First-principles data

DFT (PBEsol) gives ZrSi3O8 (P2/m) a volume per atom of 9.0 Å³/atom.

DFT (PBE) gives Te incorporated on the Br sublattice in AuBr (aurous bromide) (Fddd, no. 70) (1-in-16 doping, with +2% equibiaxial strain parallel to (110)) a substitutional energy of 0.88 eV.